Relaxed structures from a DFT study of interstitial W in Ge4Se3S (P-1)

They can include metastable forms and reference structures, such as a clean host or a free molecule. Learned potentials proposed many of the starting structures, and made any amorphous part.

A periodic cell (Ge32S8Se24W, charge -3, atomic moments summing to 0.8 μB), relaxed in r2SCAN+rVV10:
65
Lattice="-11.7588 0.0165 -0.0215 3.5389 -2.9523 -10.8487 -3.7098 -11.5476 0.0072" pbc="T T T"
Ge -11.75 -13.425 -9.604
Ge -5.895 -13.402 -9.585
Ge -1.094 -7.478 -9.601
Ge -9.282 -10.539 -9.467
Ge -3.395 -10.493 -9.529
Ge -6.947 -7.622 -9.537
Ge 1.376 -4.685 -9.454
Se -5.922 -10.845 -9.293
Se -3.572 -7.952 -9.256
Se -1.265 -4.963 -9.306
Ge -4.485 -4.756 -9.265
Se -2.465 -13.733 -9.152
Se -0.024 -10.898 -9.242
Se -9.433 -7.995 -9.208
Se -8.389 -13.747 -9.108
Se -7.016 -5.118 -9.114
S -2.968 -10.787 -7.163
S -8.821 -10.883 -7.076
Se -0.698 -7.779 -7.091
Se -7.575 -2.194 -7.062
Se -1.77 -2.157 -7.1
Se -6.519 -7.982 -7.027
S -9.918 -5.036 -7.025
Ge -6.428 -10.526 -6.788
S -4.041 -5.122 -6.82
Ge -1.634 -4.731 -6.758
Ge -0.611 -10.415 -6.677
Ge -3.996 -7.537 -6.687
Ge -9.958 -7.433 -6.676
Ge -8.75 -13.291 -6.634
Ge -2.992 -13.155 -6.575
Ge -7.561 -4.702 -6.648
Ge -12.844 -12.133 -4.518
Ge -4.421 -9.59 -4.273
Se -4.232 -12.162 -4.225
Ge -7.844 -6.996 -4.151
Ge -2.005 -6.819 -4.16
Ge -5.402 -3.956 -4.173
Ge -6.776 -12.658 -4.123
Ge -10.206 -9.682 -4.135
Ge 0.431 -3.73 -4.072
Se -10.269 -12.215 -3.961
S -2.095 -9.208 -4.022
Se -11.276 -6.518 -3.927
S -7.758 -9.411 -3.845
Se -5.345 -6.494 -3.814
S -3.007 -3.549 -3.826
S -9.074 -3.368 -3.58
W -10.516 -1.411 -2.624
Ge -13.647 -10.48 -1.81
Se -10.845 -9.461 -1.739
Se -4.832 -9.319 -1.706
Se -8.309 -6.61 -1.693
Se -5.942 -3.59 -1.68
Se -3.058 -0.72 -1.661
Se -2.422 -6.428 -1.637
Ge -7.337 -9.768 -1.464
Ge -10.852 -6.979 -1.47
Se -11.852 -3.515 -1.549
Ge -6.178 -0.996 -1.521
Ge -2.651 -3.863 -1.442
Ge -4.892 -6.81 -1.286
Ge -8.449 -4.037 -1.328
Se -8.656 -1.139 -0.976
Ge -0.443 -0.847 -0.815

A periodic cell (Ge32S8Se24W, charge -3, atomic moments summing to 0.7 μB), relaxed in r2SCAN+rVV10 with forces of up to 0.21 eV/Å left:
65
Lattice="-11.7588 0.0165 -0.0215 3.5389 -2.9523 -10.8487 -3.7098 -11.5476 0.0072" pbc="T T T"
Ge -11.596 -13.128 -9.836
Ge -9.192 -10.718 -9.782
Ge -6.955 -7.641 -9.579
Ge -5.971 -13.313 -9.471
Se -0.514 -10.753 -9.547
Ge -4.435 -4.936 -9.48
Ge -1.009 -7.72 -9.432
Ge 1.406 -4.781 -9.423
Ge -3.085 -10.767 -9.27
Se -9.412 -8.105 -9.306
Se -6.997 -5.097 -9.302
Se -8.375 -14.02 -9.169
Se -2.401 -13.823 -9.225
Se -3.483 -8.196 -9.204
Se -1.118 -5.119 -9.186
Se -6.525 -10.856 -9.123
W -10.551 -11.631 -7.774
Se -6.467 -7.894 -7.055
S -9.896 -5.159 -7.107
S -4.002 -5.23 -7.098
Se -1.758 -2.193 -7.003
S -2.847 -11.009 -6.941
Se -0.584 -8.066 -6.946
Se -7.797 -2.268 -6.86
Ge -9.796 -7.685 -6.816
Ge -7.533 -4.851 -6.822
Ge 0.83 -1.876 -6.751
Ge -6.589 -10.438 -6.652
Ge -3.938 -7.616 -6.739
Ge -1.65 -4.728 -6.722
Ge -5.28 -1.89 -6.696
S -9.005 -10.365 -6.568
Ge -12.241 -10.564 -6.291
Ge -10.19 -9.844 -4.332
Ge -8.917 -1.177 -4.256
Ge -6.871 -12.648 -4.186
Ge -4.467 -9.672 -4.188
Ge -2.067 -6.888 -4.164
Ge -11.286 -3.996 -4.163
Ge -5.489 -3.914 -4.182
Ge -7.923 -6.926 -4.088
Se -4.335 -12.225 -3.887
Se -5.389 -6.499 -3.915
Se -10.157 -12.331 -3.782
Se -11.3 -6.516 -3.823
S -8.926 -3.656 -3.757
S -3.106 -3.507 -3.846
S -7.813 -9.301 -3.718
S -2.109 -9.237 -3.678
Se -10.822 -9.368 -1.665
Se -4.94 -9.353 -1.712
Se -2.518 -6.369 -1.693
Se -11.883 -3.536 -1.692
Se -9.457 -0.654 -1.74
Se -8.346 -6.509 -1.59
Se -5.961 -3.594 -1.607
Se -3.574 -0.661 -1.632
Ge -2.646 -3.849 -1.457
Ge -7.444 -9.664 -1.354
Ge -5.007 -6.806 -1.404
Ge -8.477 -3.98 -1.389
Ge -0.185 -1.003 -1.396
Ge -13.289 -9.663 -1.326
Ge -10.919 -6.884 -1.273
Ge -6.053 -1.067 -1.263

A periodic cell (Ge32S8Se24W, charge +5, net moment 1 μB), relaxed in HSE06:
65
Lattice="-11.7588 0.0165 -0.0215 3.5389 -2.9523 -10.8487 -3.7098 -11.5476 0.0072" pbc="T T T"
Ge -4.941 -4.461 -10.337
Ge -0.283 -13.245 -10.016
Ge -6.029 -13.469 -9.453
Ge -3.498 -10.52 -9.514
Ge -1.048 -7.642 -9.498
Ge -9.316 -10.639 -9.435
Ge -6.884 -7.532 -9.43
Ge 1.43 -4.765 -9.374
Se -2.653 -13.794 -9.308
Se -0.124 -10.824 -9.293
Se -3.57 -7.975 -9.278
Se -6.019 -10.909 -9.244
Se -9.38 -8.066 -9.217
Se -1.096 -5.124 -9.168
Se -8.596 -13.908 -8.967
Se -6.955 -4.951 -8.94
S -3.082 -10.867 -7.152
S -4 -5.197 -7.115
Se -6.491 -7.981 -6.998
Se -0.649 -8.012 -7.011
Se -1.802 -2.19 -7.006
Se -7.771 -2.136 -6.996
S -8.773 -10.898 -6.943
S -9.978 -5.234 -6.923
W -5.772 -3.717 -6.942
Ge -3.012 -13.261 -6.846
Ge -6.373 -10.512 -6.752
Ge -0.707 -10.529 -6.833
Ge -3.999 -7.653 -6.786
Ge -9.888 -7.681 -6.745
Ge -1.617 -4.703 -6.695
Ge -8.786 -12.913 -5.87
Ge -7.993 -4.809 -5.873
Ge -12.595 -12.806 -4.844
Ge -5.167 -4.18 -4.318
Ge -4.339 -9.754 -4.151
Ge -10.304 -9.473 -4.183
Ge -2.002 -7.024 -4.164
Ge 0.33 -4.078 -4.224
Ge -7.779 -6.859 -4.077
Ge -3.042 -1.27 -4.128
Se -10.235 -12.112 -3.994
S -8.962 -3.623 -4.042
Se -4.341 -12.326 -3.915
S -7.881 -9.172 -3.857
S -1.98 -9.433 -3.792
Se -11.251 -6.564 -3.839
Se -5.289 -6.579 -3.84
S -2.95 -3.625 -3.849
Se -5.921 -3.589 -2.042
Se -9.518 -0.684 -1.753
Se -3.605 -0.635 -1.786
Se -10.797 -9.385 -1.658
Se -8.339 -6.429 -1.695
Se -11.744 -3.633 -1.721
Se -4.926 -9.342 -1.606
Se -2.394 -6.513 -1.631
Ge -8.41 -3.923 -1.615
Ge -13.32 -9.696 -1.458
Ge -6.048 -1.105 -1.53
Ge -7.481 -9.615 -1.445
Ge -0.221 -1.14 -1.383
Ge -10.886 -6.844 -1.327
Ge -2.482 -4.02 -1.339
Ge -4.879 -6.79 -1.206

A periodic cell (Ge32S8Se24W, charge +3, net moment 3 μB), relaxed in HSE06:
65
Lattice="-11.7588 0.0165 -0.0215 3.5389 -2.9523 -10.8487 -3.7098 -11.5476 0.0072" pbc="T T T"
Ge -4.893 -4.491 -10.357
Ge -11.881 -13.373 -9.58
Ge -6.027 -13.453 -9.473
Ge -3.482 -10.548 -9.524
Ge -1.046 -7.676 -9.518
Ge -9.292 -10.636 -9.385
Ge -6.87 -7.522 -9.42
Ge 1.432 -4.803 -9.407
Se -2.6 -13.814 -9.272
Se -3.557 -8.023 -9.262
Se -1.082 -5.149 -9.251
Se -6.009 -10.893 -9.242
Se -0.095 -10.872 -9.245
Se -9.375 -8.065 -9.196
Se -8.567 -13.88 -9.064
Se -6.919 -4.953 -8.97
S -3.059 -10.907 -7.154
S -3.906 -5.213 -7.203
Se -0.667 -8.002 -7.012
Se -6.469 -7.939 -6.979
S -10.05 -5.204 -6.99
W -5.694 -3.618 -6.974
Se -1.823 -2.209 -7.02
Se -7.788 -2.139 -7.005
S -8.74 -10.845 -6.901
Ge -3.04 -13.297 -6.829
Ge -0.693 -10.522 -6.803
Ge -6.334 -10.463 -6.746
Ge -9.915 -7.623 -6.726
Ge -3.959 -7.591 -6.749
Ge -1.601 -4.741 -6.747
Ge -7.985 -4.771 -5.968
Ge -8.707 -12.879 -5.846
Ge -8.926 -1.279 -4.77
Ge -5.209 -4.161 -4.288
Ge -10.283 -9.57 -4.167
Ge -2.011 -7.003 -4.152
Ge 0.34 -4.058 -4.191
Ge -4.382 -9.71 -4.141
Ge -7.842 -6.933 -4.109
Ge -3.024 -1.287 -4.069
Se -10.219 -12.187 -3.955
S -8.945 -3.636 -4.009
Se -4.341 -12.307 -3.905
S -2.007 -9.401 -3.779
S -7.881 -9.293 -3.823
Se -11.25 -6.551 -3.844
Se -5.316 -6.589 -3.849
S -2.942 -3.632 -3.815
Se -5.906 -3.626 -1.907
Se -9.51 -0.673 -1.782
Se -10.802 -9.387 -1.658
Se -8.333 -6.465 -1.666
Se -11.75 -3.619 -1.686
Se -3.573 -0.683 -1.729
Se -4.909 -9.384 -1.638
Se -2.413 -6.513 -1.632
Ge -8.391 -3.96 -1.546
Ge -13.335 -9.689 -1.439
Ge -7.432 -9.652 -1.44
Ge -6.017 -1.152 -1.434
Ge -0.214 -1.112 -1.363
Ge -4.908 -6.856 -1.269
Ge -10.869 -6.85 -1.333
Ge -2.491 -4.013 -1.337

A periodic cell (Ge32S8Se24W, charge +2, net moment 2 μB), relaxed in HSE06 with forces of up to 0.11 eV/Å left:
65
Lattice="-11.7588 0.0165 -0.0215 3.5389 -2.9523 -10.8487 -3.7098 -11.5476 0.0072" pbc="T T T"
Ge -1.139 -7.658 -9.561
Ge -5.954 -13.461 -9.455
Ge -11.752 -13.408 -9.523
Ge -9.398 -10.468 -9.475
Ge -3.436 -10.564 -9.435
Ge -7.022 -7.654 -9.443
Ge 1.246 -4.806 -9.404
Se -1.315 -5.119 -9.274
Se -2.493 -13.776 -9.238
Se -0.121 -10.898 -9.166
Se -3.631 -8.035 -9.207
Ge -4.582 -4.844 -9.215
Se -5.989 -10.96 -9.136
Se -9.508 -7.965 -9.128
Se -7.062 -5.164 -8.942
Se -8.375 -13.842 -8.828
S -3.009 -10.905 -7.074
S -8.943 -10.877 -6.979
Se -0.78 -7.957 -7.039
S 1.236 -5.031 -7.024
Se -1.506 -2.329 -6.995
Se -6.542 -8.126 -6.903
S -4.004 -5.303 -6.914
Se -7.652 -2.19 -6.922
Ge -6.626 -10.551 -6.798
Ge -2.735 -13.293 -6.744
Ge -0.666 -10.473 -6.677
Ge -3.965 -7.743 -6.657
Ge -1.303 -4.98 -6.672
Ge -10.09 -7.34 -6.63
Ge -9.017 -13.173 -6.518
Ge -7.715 -4.727 -6.467
Ge -5.473 -4.426 -5.216
Ge -6.222 -12.555 -5.11
Ge -8.983 -1.173 -4.203
Ge -10.238 -9.635 -4.066
Ge -4.319 -9.594 -4.089
Ge -7.918 -6.938 -4.079
W -4.534 -2.241 -4.073
Ge -2.082 -6.826 -4.012
Ge 0.41 -3.896 -4.026
Se -4.155 -12.157 -3.946
Se -5.399 -6.531 -3.877
S -8.901 -3.565 -3.876
S -7.867 -9.345 -3.78
S -1.968 -9.26 -3.769
Se -11.304 -6.433 -3.821
S -2.7 -3.722 -3.774
Se -10.239 -12.175 -3.637
Se -5.725 -3.477 -2.004
Se -3.618 -0.853 -1.901
Se -9.505 -0.634 -1.691
Se -10.787 -9.292 -1.584
Se -4.913 -9.338 -1.619
Se -8.316 -6.406 -1.609
Ge -8.299 -3.838 -1.579
Se -11.694 -3.557 -1.555
Ge -7.423 -9.849 -1.481
Ge -13.325 -9.644 -1.452
Se -2.433 -6.489 -1.513
Ge -2.502 -3.912 -1.415
Ge -10.833 -6.751 -1.33
Ge -4.944 -6.772 -1.31
Ge -0.213 -1.067 -1.334
Ge -5.932 -1.19 -1.021

A periodic cell (Ge32S8Se24W, charge +1, net moment 1 μB), relaxed in HSE06 with forces of up to 0.13 eV/Å left:
65
Lattice="-11.7588 0.0165 -0.0215 3.5389 -2.9523 -10.8487 -3.7098 -11.5476 0.0072" pbc="T T T"
Ge -1.121 -7.668 -9.564
Ge -5.964 -13.472 -9.48
Ge -11.725 -13.421 -9.509
Ge -9.376 -10.463 -9.453
Ge -3.445 -10.578 -9.444
Ge -7.008 -7.646 -9.446
Ge 1.275 -4.813 -9.4
Se -1.281 -5.139 -9.264
Se -2.467 -13.78 -9.238
Se -0.102 -10.906 -9.169
Se -3.621 -8.045 -9.209
Ge -4.547 -4.833 -9.223
Se -5.991 -10.961 -9.147
Se -9.498 -7.955 -9.128
Se -7.034 -5.154 -8.955
Se -8.365 -13.838 -8.802
S -2.996 -10.912 -7.081
S -8.951 -10.857 -6.987
Se -0.758 -7.974 -7.04
S 1.262 -5.033 -7.015
Se -1.457 -2.351 -7.025
Se -6.534 -8.122 -6.917
S -3.968 -5.323 -6.93
Se -7.641 -2.197 -6.929
Ge -6.621 -10.569 -6.783
Ge -2.7 -13.3 -6.744
Ge -0.652 -10.487 -6.685
Ge -3.966 -7.748 -6.667
Ge -1.257 -4.986 -6.675
Ge -10.067 -7.344 -6.627
Ge -8.998 -13.162 -6.454
Ge -7.649 -4.736 -6.477
Ge -5.407 -4.365 -5.255
Ge -6.252 -12.697 -5.114
Ge -8.974 -1.16 -4.195
Ge -10.241 -9.664 -4.078
Ge -4.352 -9.614 -4.099
Ge -7.917 -6.942 -4.095
W -4.567 -2.225 -4.094
Se -4.179 -12.185 -3.96
Ge -2.107 -6.811 -4.014
Ge 0.39 -3.888 -4.026
Se -5.402 -6.512 -3.898
S -8.915 -3.553 -3.868
S -7.869 -9.352 -3.782
S -2.002 -9.256 -3.771
Se -11.327 -6.421 -3.815
S -2.718 -3.714 -3.735
Se -10.251 -12.175 -3.534
Se -5.763 -3.431 -1.984
Se -3.675 -0.833 -1.877
Se -9.533 -0.62 -1.693
Se -10.809 -9.282 -1.599
Se -4.929 -9.342 -1.629
Se -8.321 -6.403 -1.623
Ge -8.309 -3.83 -1.574
Se -11.723 -3.55 -1.556
Ge -7.44 -9.85 -1.478
Ge -13.349 -9.631 -1.455
Se -2.451 -6.479 -1.515
Ge -2.541 -3.896 -1.395
Ge -0.249 -1.058 -1.365
Ge -4.963 -6.77 -1.344
Ge -10.837 -6.745 -1.331
Ge -5.996 -1.139 -0.974

A periodic cell (Ge32S8Se24W), relaxed in HSE06 with forces of up to 0.15 eV/Å left:
65
Lattice="-11.7588 0.0165 -0.0215 3.5389 -2.9523 -10.8487 -3.7098 -11.5476 0.0072" pbc="T T T"
Ge -1.123 -7.685 -9.556
Ge -5.99 -13.456 -9.483
Ge -11.739 -13.429 -9.512
Ge -3.464 -10.587 -9.437
Ge -9.365 -10.46 -9.424
Ge -7.007 -7.622 -9.438
Ge 1.27 -4.815 -9.406
Se -1.286 -5.149 -9.277
Se -2.486 -13.782 -9.246
Se -0.101 -10.906 -9.177
Se -3.625 -8.052 -9.207
Ge -4.56 -4.802 -9.232
Se -6.006 -10.948 -9.147
Se -9.501 -7.944 -9.131
Se -7.044 -5.129 -8.954
Se -8.382 -13.815 -8.79
S -2.991 -10.927 -7.078
S -8.956 -10.831 -6.983
Se -0.756 -7.981 -7.037
S 1.256 -5.027 -7.027
Se -1.465 -2.352 -7.033
Se -7.655 -2.178 -6.952
Se -6.556 -8.088 -6.922
S -3.976 -5.313 -6.946
Ge -2.697 -13.322 -6.742
Ge -6.609 -10.561 -6.74
Ge -0.647 -10.502 -6.69
Ge -3.993 -7.731 -6.668
Ge -1.276 -4.985 -6.699
Ge -10.064 -7.333 -6.63
Ge -7.638 -4.711 -6.451
Ge -8.993 -13.144 -6.403
Ge -5.39 -4.306 -5.237
Ge -6.251 -12.797 -5.054
Ge -8.952 -1.168 -4.198
Ge -10.238 -9.673 -4.086
Ge -4.351 -9.635 -4.106
Ge -7.898 -6.945 -4.094
W -4.558 -2.225 -4.112
Se -4.158 -12.212 -3.954
Ge -2.16 -6.741 -3.999
Ge 0.322 -3.849 -4.006
Se -5.385 -6.516 -3.89
S -8.91 -3.549 -3.877
S -7.868 -9.358 -3.784
S -2.019 -9.25 -3.774
Se -11.367 -6.385 -3.825
S -2.649 -3.824 -3.709
Se -10.223 -12.18 -3.562
Se -5.741 -3.433 -2.008
Se -3.66 -0.845 -1.896
Se -9.502 -0.624 -1.695
Se -4.927 -9.364 -1.632
Se -10.822 -9.266 -1.615
Se -8.33 -6.401 -1.629
Ge -8.298 -3.82 -1.601
Ge -7.436 -9.87 -1.484
Ge -13.364 -9.624 -1.475
Se -2.442 -6.52 -1.484
Se -11.672 -3.565 -1.524
Ge -10.85 -6.724 -1.351
Ge -2.515 -3.917 -1.406
Ge -0.209 -1.072 -1.353
Ge -4.961 -6.795 -1.347
Ge -5.99 -1.143 -1.006

A periodic cell (Ge32S8Se24W, charge -1, net moment 1 μB), relaxed in HSE06 with forces of up to 0.17 eV/Å left:
65
Lattice="-11.7588 0.0165 -0.0215 3.5389 -2.9523 -10.8487 -3.7098 -11.5476 0.0072" pbc="T T T"
Ge -11.72 -13.437 -9.503
Ge -1.108 -7.725 -9.547
Ge -5.954 -13.431 -9.444
Ge -3.477 -10.587 -9.414
Ge -9.33 -10.456 -9.375
Ge -6.986 -7.546 -9.442
Ge 1.294 -4.825 -9.402
Se -1.257 -5.188 -9.287
Ge -4.532 -4.743 -9.277
Se -2.475 -13.795 -9.25
Se -0.074 -10.903 -9.177
Se -3.618 -8.054 -9.205
Se -5.988 -10.941 -9.057
Se -9.486 -7.927 -9.135
Se -7.035 -5.021 -9.084
Se -8.366 -13.776 -8.799
S -2.966 -10.945 -7.067
Se -0.738 -8.006 -7.029
S -3.948 -5.264 -6.987
S 1.274 -5.027 -7.023
Se -1.475 -2.401 -7.027
Se -7.665 -2.219 -6.965
S -8.934 -10.823 -6.948
Se -6.602 -7.787 -6.941
Ge -2.711 -13.345 -6.739
Ge -0.613 -10.531 -6.695
Ge -4.061 -7.655 -6.682
Ge -1.244 -4.989 -6.714
Ge -6.572 -10.451 -6.601
Ge -10.047 -7.341 -6.643
Ge -7.577 -4.847 -6.569
Ge -9.021 -13.155 -6.391
Ge -5.404 -4.323 -5.277
Ge -6.353 -12.701 -5.12
Ge -8.986 -1.177 -4.163
Ge -10.237 -9.708 -4.111
Ge -4.331 -9.687 -4.119
Ge -7.904 -6.946 -4.103
W -4.58 -2.277 -4.11
Ge -2.178 -6.729 -3.999
Ge 0.287 -3.843 -3.994
Se -4.212 -12.244 -3.915
Se -5.396 -6.527 -3.899
S -7.862 -9.372 -3.811
S -2.005 -9.272 -3.779
Se -11.385 -6.378 -3.818
S -8.939 -3.553 -3.848
S -2.684 -3.871 -3.695
Se -10.233 -12.212 -3.557
Se -5.76 -3.455 -1.977
Se -3.657 -0.862 -1.914
Se -9.489 -0.638 -1.669
Se -4.923 -9.372 -1.644
Se -10.813 -9.278 -1.633
Se -8.334 -6.421 -1.628
Ge -8.316 -3.833 -1.578
Ge -7.428 -9.883 -1.505
Ge -13.356 -9.635 -1.485
Se -2.448 -6.546 -1.474
Se -11.705 -3.568 -1.515
Ge -4.967 -6.806 -1.352
Ge -2.546 -3.945 -1.401
Ge -10.853 -6.741 -1.348
Ge -0.216 -1.067 -1.347
Ge -5.977 -1.152 -0.994

A periodic cell (Ge32S8Se24W, charge -2), relaxed in HSE06 with forces of up to 0.13 eV/Å left:
65
Lattice="-11.7588 0.0165 -0.0215 3.5389 -2.9523 -10.8487 -3.7098 -11.5476 0.0072" pbc="T T T"
Ge -11.678 -13.392 -9.478
Ge -1.127 -7.743 -9.534
Ge -5.91 -13.492 -9.438
Ge -3.454 -10.616 -9.402
Ge -6.995 -7.446 -9.416
Ge 1.299 -4.827 -9.394
Ge -9.28 -10.433 -9.333
Se -1.259 -5.207 -9.3
Ge -4.561 -4.709 -9.303
Se -2.445 -13.796 -9.25
Se -0.037 -10.842 -9.204
Se -3.638 -8.084 -9.192
Se -9.486 -7.896 -9.129
Se -7.084 -4.915 -9.124
Se -5.934 -11.023 -9.032
Se -8.344 -13.764 -8.805
S -2.918 -10.976 -7.062
Se -0.747 -8.017 -7.021
S -3.942 -5.233 -7.019
S 1.265 -5.018 -7.021
Se -1.456 -2.453 -7.035
Se -7.683 -2.118 -6.972
S -8.854 -10.816 -6.93
Se -6.651 -7.517 -6.91
Ge -2.693 -13.376 -6.738
Ge -12.317 -10.549 -6.738
Ge -4.121 -7.605 -6.685
Ge -1.239 -5.017 -6.73
Ge -10.061 -7.337 -6.645
Ge -7.533 -5.085 -6.594
Ge -6.451 -10.476 -6.542
Ge -9.074 -13.137 -6.384
Ge -5.441 -4.317 -5.321
Ge -6.438 -12.673 -5.218
Ge -10.216 -9.721 -4.136
Ge -4.315 -9.708 -4.109
Ge -7.883 -6.963 -4.087
W -4.6 -2.31 -4.134
Ge -9.017 -1.162 -4.146
Ge -2.188 -6.715 -4.008
Ge 0.281 -3.833 -3.983
Se -4.256 -12.266 -3.916
Se -5.397 -6.527 -3.865
S -7.837 -9.386 -3.809
S -1.987 -9.282 -3.773
Se -11.393 -6.372 -3.813
S -8.968 -3.531 -3.819
S -2.716 -3.893 -3.695
Se -10.244 -12.227 -3.575
Se -5.796 -3.463 -1.967
Se -3.677 -0.88 -1.925
Se -10.802 -9.287 -1.651
Se -9.496 -0.64 -1.652
Se -4.914 -9.396 -1.627
Se -8.336 -6.424 -1.628
Ge -8.336 -3.83 -1.553
Ge -7.422 -9.906 -1.5
Ge -13.347 -9.635 -1.485
Se -2.443 -6.553 -1.478
Se -11.737 -3.571 -1.507
Ge -10.855 -6.758 -1.353
Ge -2.577 -3.959 -1.404
Ge -0.242 -1.063 -1.377
Ge -4.959 -6.83 -1.335
Ge -5.999 -1.15 -1.007

A periodic cell (Ge32S8Se24W, charge -3, net moment 1 μB), relaxed in HSE06:
65
Lattice="-11.7588 0.0165 -0.0215 3.5389 -2.9523 -10.8487 -3.7098 -11.5476 0.0072" pbc="T T T"
Ge -6.148 -13.171 -10.176
Ge 1.134 -4.576 -9.596
Ge -9.416 -10.564 -9.466
Ge -6.994 -7.712 -9.542
Ge -1.122 -7.49 -9.504
Ge -11.78 -13.432 -9.432
Ge -3.524 -10.403 -9.382
Ge -4.548 -4.743 -9.405
Se -8.512 -13.733 -9.299
Se -6.055 -10.774 -9.296
Se -3.64 -7.833 -9.325
Se -9.494 -8.033 -9.202
Se -7.08 -5.186 -9.19
Se -1.285 -4.989 -9.093
Se -0.1 -10.939 -8.973
Se -2.529 -13.714 -8.917
S -8.767 -11.041 -7.146
S -3.673 -10.219 -6.975
Se -6.498 -8.05 -7.009
Se -0.697 -7.957 -7.008
S -9.885 -5.162 -7.041
S -4.262 -4.931 -7.045
Se -7.506 -2.332 -6.972
Se -1.756 -2.162 -6.854
Ge -6.13 -10.583 -6.752
Ge -3.96 -7.73 -6.77
Ge -4.99 -1.965 -6.813
Ge -9.981 -7.57 -6.715
Ge -7.424 -4.835 -6.685
Ge -1.94 -4.668 -6.57
Ge -12.122 -10.542 -6.498
Ge 0.83 -1.955 -6.417
W -2.394 -11.331 -5.32
Ge -9.924 -10.11 -5.274
Ge -10.937 -4.117 -5.079
Ge -2.894 -1.344 -4.66
Ge -7.817 -7.154 -4.082
Ge -1.939 -7.052 -4.149
Ge -5.43 -3.976 -4.126
Ge -8.844 -1.129 -4.071
Se -10.103 -12.372 -3.96
S -8.815 -3.515 -3.999
Ge -4.564 -9.637 -3.895
Se -11.25 -6.958 -3.879
S -3.047 -3.68 -3.859
Se -4.295 -12.128 -3.713
Se -5.354 -6.495 -3.731
S -2.152 -9.478 -3.642
S -7.545 -9.428 -3.636
Se -8.39 -6.467 -1.655
Se -11.821 -3.601 -1.732
Se -10.734 -9.454 -1.552
Se -2.429 -6.486 -1.605
Ge -8.567 -3.938 -1.589
Se -5.996 -3.556 -1.647
Ge -2.508 -3.923 -1.464
Se -9.388 -0.766 -1.529
Se -3.47 -0.696 -1.519
Ge -10.909 -6.901 -1.426
Ge -5.941 -1.018 -1.415
Ge -13.241 -9.802 -1.274
Ge -7.363 -9.716 -1.331
Se -4.873 -9.277 -1.273
Ge -4.925 -6.747 -1.226
Ge -0.107 -1.208 -1.199

A periodic cell (Ge32S8Se24W, charge -4), relaxed in HSE06 with forces of up to 0.15 eV/Å left:
65
Lattice="-11.7588 0.0165 -0.0215 3.5389 -2.9523 -10.8487 -3.7098 -11.5476 0.0072" pbc="T T T"
Ge -6.146 -13.186 -10.174
Ge 1.163 -4.601 -9.572
Ge -11.771 -13.433 -9.451
Ge -9.439 -10.586 -9.477
Ge -6.991 -7.727 -9.53
Ge -1.12 -7.456 -9.492
Ge -3.512 -10.415 -9.371
Ge -4.542 -4.745 -9.396
Se -8.496 -13.738 -9.296
Se -6.042 -10.782 -9.293
Se -3.634 -7.843 -9.317
Se -9.493 -8.051 -9.211
Se -7.075 -5.198 -9.191
Se -1.281 -4.957 -9.091
Se -2.509 -13.744 -8.989
Se -0.109 -10.939 -8.993
S -8.759 -11.059 -7.162
S -9.855 -5.173 -7.059
S -3.657 -10.225 -6.965
Se -6.498 -8.058 -7.006
Se -0.697 -7.937 -7.014
S -4.289 -4.894 -7.034
Se -7.481 -2.355 -6.982
Ge -3.943 -7.789 -6.756
Se -1.741 -2.149 -6.827
Ge -4.951 -2.011 -6.805
Ge -6.128 -10.596 -6.75
Ge -9.986 -7.584 -6.73
Ge -7.378 -4.842 -6.691
Ge -1.955 -4.642 -6.561
Ge -12.165 -10.584 -6.463
Ge 0.92 -1.909 -6.411
W -2.393 -11.348 -5.302
Ge -9.94 -10.136 -5.32
Ge -10.915 -4.094 -5.151
Ge -2.875 -1.312 -4.623
Ge -1.932 -7.109 -4.16
Ge -7.824 -7.137 -4.081
Ge -5.44 -3.953 -4.119
Ge -8.874 -1.136 -4.065
Se -10.127 -12.384 -3.964
S -8.812 -3.539 -4.003
Ge -4.58 -9.585 -3.877
Se -11.246 -6.945 -3.876
S -3.058 -3.661 -3.849
Se -4.295 -12.068 -3.682
Se -5.362 -6.473 -3.727
S -2.158 -9.506 -3.632
S -7.541 -9.41 -3.647
Se -11.839 -3.573 -1.731
Se -8.391 -6.476 -1.646
Se -2.429 -6.481 -1.615
Ge -8.587 -3.944 -1.601
Se -6.012 -3.547 -1.641
Se -3.495 -0.691 -1.568
Se -10.75 -9.464 -1.537
Ge -2.516 -3.921 -1.459
Se -9.412 -0.767 -1.477
Ge -10.917 -6.916 -1.427
Ge -5.96 -1.004 -1.434
Ge -13.278 -9.81 -1.265
Ge -7.375 -9.714 -1.346
Se -4.882 -9.25 -1.293
Ge -4.921 -6.721 -1.222
Ge -0.126 -1.177 -1.178
